Computed values

| compound | system | functional | remark | solute segregation energy, referenced to a substitutional site in bulk NiSi (negative values favour segregation) [eV] |
|---|---|---|---|---|
| MnP-type NiSi with Mn substituted on Ni sites at the (101) twin boundary | substitutional at the most compressed Ni site, one solute per 1.01 nm² | r2SCAN | not checked against measurements | 0.61 |